First-principles data

According to r2SCAN+rVV10, cubic Fe (100) on top of cubic SrO (100), fit 2 has a minimum interfacial distance of 2.01 Å and an interface dipole Δ of 2.43 eV.